First-principles data

crystal & symmetry & functional & frequency of the highest optical mode at Γ in the computed cell [cm-1] \\
\hline
Cs$_{2}$AgAuI$_{3}$Cl$_{3}$ & Fmm2 & MACE-MPA-0+D3(BJ) (machine-learned potential) & 297.7 \\
HfTi$_{3}$S$_{7}$O & Amm2 & GGA-PBE & 498.9 \\